Calculated properties

When ordered Hf₀.₅Ti₁.₅C (Pm, No. 6) is calculated with N12, the density of states N(E) averaged over approximately E_F ± 0.2 eV is 0.595 states/eV per atom. We ran HISS on Ga₄NAs₃ (Amm2, No. 38) and found that its cell volume per atom is 19.3 A^3/atom. When Sr2SI2 (P-3m1) is calculated with r2SCAN+D4, the E_f is -2.27 eV/atom. When BaSrCaS₃ (C2/m, No. 12) is calculated with r2SCAN, the crystallographic density D_x is 3.585 g/cm³, the average distance from each atom to its closest neighbor is 2.972 angstrom, the lattice parameter a is 22.31 angstrom, the cell length b is 4.278 angstrom, the c is 7.437 angstrom and the conventional unit-cell parameter β is 109.5 °. We ran PBEsol on MgHg₂Zn₅Te₈ (P3m1, No. 156) and found that its min. optical phonon freq. at Γ (imag. as negative) is 15.27 1/cm, its directionally averaged lattice thermal conductivity κ_L at 300 K is 2.274 W/m-K, its lattice thermal conductivity perpendicular to the c axis at 300 K is 2.745 W/m-K, its κ_L along the c axis at 300 K is 1.332 W/m-K and its isotropic average of the lattice thermal conductivity tensor at 300 K in the absence of isotopic disorder is 2.316 W/m-K. When SrHfO₃ (R3̄c, No. 167) is calculated with HSE06, the calculated band gap is 5.81 eV. When SrHfO3 (cubic perovskite, Pm-3m) is measured, the band gap is 6.1 eV. We ran HISS on AgTaO3 (C2/m) (-1.6% biaxial strain in the (010) plane) and found that its calculated minimum vertical band gap is 4.067 eV. When V₄W (R3̄m, No. 166) (at 12 GPa) is calculated with r2SCAN+SOC, the cell volume per atom is 13.1 A^3/atom. When Mg₂Si (Fm3̄m, No. 225) is calculated with WC, the min. optical phonon freq. at Γ (imag. as negative) is 259.5 1/cm. We ran GFN1-xTB (tight binding) on Pb₄SnSe₃Te₂ (R3m, No. 160) and found that its isotropic shear modulus μ (Hill approximation) is 48.69 GPa, its isotropic Young's modulus in the Voigt–Reuss–Hill (VRH) scheme is 125.2 GPa, its elastic stiffness constant C11 is 165.3 GPa, its elastic stiffness constant C12 is 42.25 GPa, its elastic stiffness constant C13 is 85.91 GPa and its elastic stiffness constant C33 is 117.6 GPa. When Pb₃Zn₂Se₅ (R3m, No. 160) (-1% biaxial strain parallel to (0001)) is calculated with r2SCAN+rVV10, the lattice parameter a is 4.103 angstrom, the c is 55.21 angstrom, the crystallographic density D_x is 7.099 g/cm³, the average distance from each atom to its closest neighbor is 2.621 angstrom, the min. Pb–1NN distance is 2.845 angstrom and the longest Pb–neighbour distance in the first coordination sphere is 2.871 angstrom. When wurtzite Si₀.₅Ge₀.₅ (at 1 GPa) is calculated with GFN1-xTB (tight binding), the calculated minimum vertical band gap is 1.082 eV. When CaS₂ (Immm, No. 71) (same cell size and shape as BaS₂) is calculated with LC-ωPBE, the calculated band gap is 6.95 eV. We ran AM05 on BaIn2Ga2 (I4/mmm) (at 2 GPa) and found that its cell volume per atom is 24.4 A^3/atom. When MgCd₂HgTe₄ (P3m1, No. 156) is calculated with PBEsol, the E_f is -0.43 eV/atom. When TiVGe (P4/nmm, No. 129) (+1.2% [001]/[110] shear strain) is calculated with optB88-vdW, the density of states N(E) averaged over approximately E_F ± 0.2 eV is 0.569 states/eV per atom. When Be₂Zn₃SSe₄ (R3m, No. 160) (at 2 GPa) is calculated with r2SCAN0, the cell volume per atom is 19.3 A^3/atom. When Cu₂Ag (Cmcm, No. 63) is calculated with LDA, the density of states N(E) averaged over approximately E_F ± 0.2 eV is 0.310 states/eV per atom. We ran PBEsol on La₂CdCu (Amm2, No. 38) and found that its E_f is -0.13 eV/atom. When SrAlO₃ (Pm3̄m, No. 221) is calculated with TPSS, the density of states N(E) averaged over approximately E_F ± 0.4 eV is 0.719 states/eV per atom. We ran PBEsol on TaWCr2 (Fm-3m) and found that its E_f is -0.03 eV/atom. When Mg₂Cd₃Se₃Te₂ (R3m, No. 160) (-1.2% [0001] uniaxial strain) is calculated with PBEsol, the min. optical phonon freq. at Γ (imag. as negative) is 21.71 1/cm. We ran LDA on Co₃NCl₂I (Pm, No. 6) and found that its magnetization M is 0.49 Bohr magnetons per atom. When Li₂ReBr₆ (R3̄, No. 148) is calculated with rVV10 (remark: not the ground state; doubtful), the electron effective mass m* is 1.74 mₑ.